Calculated properties

## CoCuAl2 in Fm-3m
DFT-PBE results
C44: 109.9 GPa
Hill-averaged Poisson ratio: 0.313
longitudinal wave speed cL in a polycrystal: 6.286 km/s
aggregate shear-wave velocity VS: 3.278 km/s
ΘD (elastic): 471.3 K

## Zn₃Se₂Te in P6₃mc
PET-OMAD-S+D3(BJ) (machine-learned potential) results
C44: 20.38 GPa
Hill-averaged Poisson ratio: 0.318
longitudinal wave speed cL in a polycrystal: 4.092 km/s
aggregate shear-wave velocity VS: 2.114 km/s
ΘD (elastic): 246.3 K

## 21R-SiC
Tersoff (force field) results
C44: 159.7 GPa
Hill-averaged Poisson ratio: 0.181
Vickers hardness HV from an empirical formula: 27.49 GPa
longitudinal wave speed cL in a polycrystal: 12.05 km/s
aggregate shear-wave velocity VS: 7.525 km/s
ΘD (elastic): 1132 K
expt.: longitudinal speed of sound 13270 m/s (21R, 300 K); SiC (6H, P63mc): Poisson's ratio 0.17; SiC (phase not stated): transverse speed of sound 7750 m/s (ceramic, ultrasonic pulse-echo), Debye temperature 1200 K (298 K); SiC (α, P63mc): Vickers hardness 24 GPa (298 K, approximate value, micro Vickers indentation)

## CuAlO2 in P3m1
MACE-MPA-0 (machine-learned potential) results
C44: 24.47 GPa

## L12 Ir₃Nb
optB88-vdW results
C44: 235.4 GPa
Hill-averaged Poisson ratio: 0.241
longitudinal wave speed cL in a polycrystal: 5.621 km/s
aggregate shear-wave velocity VS: 3.285 km/s
ΘD (elastic): 437.3 K

## Zn₆SeS₂Te₃ in P31m
Stillinger-Weber (force field) results
C44: 28.21 GPa
Hill-averaged Poisson ratio: 0.326
longitudinal wave speed cL in a polycrystal: 5.151 km/s
aggregate shear-wave velocity VS: 2.619 km/s
ΘD (elastic): 299.9 K

## Al₃In₂P₄As in R3m
PET-MAD-S 1.6 (machine-learned potential) results
C44: 32.85 GPa
Hill-averaged Poisson ratio: 0.275
Vickers hardness HV from an empirical formula: 5.643 GPa
longitudinal wave speed cL in a polycrystal: 5.723 km/s
aggregate shear-wave velocity VS: 3.189 km/s
ΘD (elastic): 371.6 K

## HgMg₂SeTe₂ in I4̄m2
PET-OMAD-S (machine-learned potential) results
C44: 16.63 GPa
Hill-averaged Poisson ratio: 0.375
longitudinal wave speed cL in a polycrystal: 3.215 km/s
aggregate shear-wave velocity VS: 1.438 km/s
ΘD (elastic): 153.4 K

## SbBiSe₂Te in R3m
DFT (LDA) results
C44: 39.00 GPa
Hill-averaged Poisson ratio: 0.255

## Zr₄Hf₂CS₅ in P3m1
SevenNet-0 (machine-learned potential) results
remark: doubtful: it relaxed to a cell whose proportions differ from the given one's by over 8%
C44: 43.40 GPa
Hill-averaged Poisson ratio: 0.344
longitudinal wave speed cL in a polycrystal: 5.205 km/s
aggregate shear-wave velocity VS: 2.541 km/s
ΘD (elastic): 330.9 K

## Al₃NiPt₄ in P3m1
MACE-MPA-0 (machine-learned potential) results
C44: 60.89 GPa

## CuAu-ordered In₀.₅Ga₀.₅Sb
PET-OMat-S (machine-learned potential) results
C44: 28.13 GPa
Hill-averaged Poisson ratio: 0.271
Vickers hardness HV from an empirical formula: 3.178 GPa
longitudinal wave speed cL in a polycrystal: 3.538 km/s
aggregate shear-wave velocity VS: 1.984 km/s
ΘD (elastic): 204.4 K